PBEsol on r2SCAN+rVV10 geometries gives an isolated slab with 8 metal-atom layers built from bulk P21/c ZrO2 in the (110) orientation (after adsorption of 1 H2O per 39 Å² on each of the two surfaces) (remark: not checked against measurements) a relative energy (references: bulk monoclinic P21/c and free H2O, 0 K) of 197.0 meV per cation. r2SCAN+rVV10 predicts that a freestanding (100)-oriented antipolar Pbca Hf0.5Zr0.5O2 thin film with a thickness of 6 cation layers (indexed using lattice parameters 10.0, 5.2 and 5.1 Å, alternating planes of hafnium and zirconium, uptake of 2 H2O per 27 Å² cell on each face) (remark: not checked against measurements) has a relative energy (references: bulk monoclinic P21/c and free H2O, 0 K) of -3.3 meV per cation and a bulk energy of the parent phase with respect to monoclinic P21/c bulk of 21.6 meV per cation.